1. 4H-CSi, carbon self-interstitial paired with vanadium on the silicon site, 4H polytype, charge +1, C3v symmetry: RPBE at r2SCAN's lattice (remark: the ground state's spin is unsure) bond length r(C–C) in the defect center 1.335 Å
2. CuAu-I ordered In$_{0.5}$Ga$_{0.5}$As (space group P$\bar{4}$m2), carbon on the arsenic site paired with carbon on the arsenic site (C$_\text{As}$–C$_\text{As}$), In and Ga in alternate (001) planes (the real alloy is mostly random), charge +2, C1 symmetry: r2SCAN meta-GGA length of the defect's C-C bond from a single-k-point calculation in a supercell of 64 sites 1.255 Å, net integrated spin magnetization 0 Bohr magnetons